| Formula | Symmetry | Case | Theory | Result | experimental value |
|---|---|---|---|---|---|
| YTiO₃ | R3c | - | optB88-vdW | net magnetic moment μ 0.2 μ_B/atom | YTiO3 (phase not stated): saturation moment per atom 0.168 μB (single crystal, 4.2 K) |
| MnCoS2 | R-3m | - | MACE-MPA-0 (machine-learned potential) | formation enthalpy -0.3 eV atom⁻¹ | - |
| BaSbBr | Fdd2 | - | PET-OMat-S+D3(BJ) (machine-learned potential) | formation enthalpy -1.1 eV atom⁻¹ | - |
| Ag₅CuGe₂ | Pmm2 | Zn substitutional on Ge (Zn_{Ge}) (site 1 of 2), Zn doping level: 25% | PBEsol | D(E) averaged from about 0.4 eV below to about 0.4 eV above E_F 0.299 states/eV per atom | - |
| Mg₃ZnSi₄N₈ | P1 | - | PBEsol | average distance from Zn to its 4 nearest neighbors 2.054 angstrom | - |
| Fe₉CoPt₂ | P2/m | neutral vacant Fe site (Va_{Fe}) (site 6 of 6), supercell of 24 atoms | r2SCAN | D(E) averaged from about 0.4 eV below to about 0.4 eV above E_F 0.530 states/eV per atom; electron spin polarization in an energy window around E_F -50.12 %; net spin magnetisation per cell 55.7 μ_B; largest on-site spin moment 3.190 μ_B | - |
| CoAg | R3̄m | - | WC | D(E) averaged from about 0.2 eV below to about 0.2 eV above E_F 1.084 states/eV per atom; average Fermi velocity 3.275 10⁵ m/s; electron spin polarization in an energy window around E_F -74.02 %; largest on-site spin moment 1.811 μ_B | - |
| ZrGeHf₄O₁₂ | I222 | - | MACE-MPA-0 (machine-learned potential) | formation enthalpy -3.1 eV atom⁻¹ | - |
| Hf₂TiC₃(001) slab | Immm | 14.3 Å thick | PBE | D(E) averaged from about 0.2 eV below to about 0.2 eV above E_F 0.270 states/eV per atom | - |
| PtPdGeSi(010) slab | P2₁/m | 5.4 Å thick | PBE | work function 4.6 eV | - |
| wulfenite (PbMoO₄) | - | - | PBEsol | formation enthalpy -1.9 eV atom⁻¹ | formation enthalpy -1051.9 kJ/mol (wulfenite, 298.15 K) |
| SnGe₃SSe₃ | Pm | neutral vacant Sn site (Va_{Sn}), 32 atoms per supercell, pure elements as reference | rVV10 | defect formation energy 2.0 eV | - |